## near-interfacial P_Ge defect with H incorporated in GeO2-on-Ge(001), Ge side of interface 1, d = 3.6 Å
HSE06 hybrid DFT results
remark: one site in one model; one charge is only metastable; the passivant doesn't stay bonded at the defect; this method missed its lab check
Fermi energy relative to the Ge VBM at which charge states 0 and -1 are equally stable: 1.06 eV
Fermi energy relative to the Ge VBM at which charge states 0 and -2 are equally stable: 0.89 eV
Fermi energy relative to the Ge VBM at which charge states -1 and -2 are equally stable: 0.71 eV